DFT results

With HSE06+D3(BJ), we obtain for P replacing O (1-fold site) in AgCrO₃F (C2/m, no. 12) (sublattice concentration 1/12) a theoretical gap between filled and empty levels of 1.358 eV, a net spin moment of the cell of 1 μB and a largest spin moment on one atom of 0.664 μB.

With PBE0-1/3, we obtain for a neutral As vacancy (site 1 of 3) in GaAl5P3As3 (Pm) (24-atom cell) a theoretical gap between filled and empty levels of 0.000 eV.

With DFT-PBEsol, we obtain for vanadium replacing Si (next to 1 C) in Si₅CGe₄ (I4̄, no. 82) (sublattice concentration 1/15) a theoretical gap between filled and empty levels of 0.181 eV.

With OFR2, we obtain for Hf replacing Zr (next to 6 Te) in a sheet of ordered ZrSe₀.₅Te₁.₅ (sublattice concentration 1/12) a theoretical gap between filled and empty levels of 0.000 eV.